formula, system, method, remark, total EI cross section (100 eV) [Å²], total EI cross section (200 eV) [Å²], total EI cross section (500 eV) [Å²], total EI cross section (1000 eV) [Å²]
gaseous SO2Br, name: bromodioxosulfur, binary-encounter-Bethe (BEB) theory on G0W0 levels//ωB97X-D3(BJ), not checked against measurements, 9.39, 7.65, 4.58, 2.80
gaseous InBr3(C2H4), name: tribromo(ethylene)indium, binary-encounter-Bethe (BEB) theory on G0W0 levels//ωB97X-D3(BJ), not checked against measurements, 20.8, 16.1, 9.34, 5.65
gaseous IrF2(OH), name: difluoro(hydroxo)iridium, binary-encounter-Bethe (BEB) theory on G0W0 levels//ωB97X-D3(BJ), not checked against measurements, 10.2, 8.89, 5.67, 3.55
gaseous HfCl4(thf), name: tetrachloro(tetrahydrofuran)hafnium, binary-encounter-Bethe (BEB) theory on G0W0 levels//ωB97X-D3(BJ), not checked against measurements, 28.9, 22.7, 13.2, 7.96
gaseous TaO(OH)(OtBu)2, name: bis(tert-butoxo)(hydroxo)oxotantalum, binary-encounter-Bethe (BEB) theory on G0W0 levels//ωB97X-D3(BJ), not checked against measurements, 34.0, 27.6, 16.5, 10.1
gaseous MoF5, name: molybdenum pentafluoride, binary-encounter-Bethe (BEB) theory on G0W0 levels//ωB97X-D3(BJ), not checked against measurements, 9.87, 9.18, 6.13, 3.92
gaseous ScCl2(OtBu), name: (tert-butoxo)dichloroscandium, binary-encounter-Bethe (BEB) theory on Hartree-Fock orbitals with an ωB97M-V threshold, not checked against measurements, 20.3, 16.2, 9.56, 5.81
gaseous Sn(NCO)4, name: tetrakis(isocyanato)tin, binary-encounter-Bethe (BEB) theory on G0W0 levels//ωB97X-D3(BJ), not checked against measurements, 20.2, 17.2, 10.7, 6.60
gaseous HN3, name: hydrazoic acid, binary-encounter-Bethe (BEB) theory on G0W0 levels//ωB97X-D3(BJ), not checked against measurements, 5.20, 4.38, 2.69, 1.66
gaseous Ta(tBu)Cl4, name: (tert-butyl)tetrachlorotantalum, binary-encounter-Bethe (BEB) theory on G0W0 levels//ωB97X-D3(BJ), not checked against measurements, 28.7, 22.3, 12.8, 7.72
gaseous PtOBr, name: bromooxoplatinum, binary-encounter-Bethe (BEB) theory on G0W0 levels//ωB97X-D3(BJ), not checked against measurements; a ground state's spin is unsure; spin-contaminated, 11.1, 9.02, 5.41, 3.30
gaseous B(OEt)3, name: triethoxyborane (TEB), binary-encounter-Bethe (BEB) theory on G0W0 levels//ωB97X-D3(BJ), not checked against measurements, 23.9, 19.4, 11.6, 7.09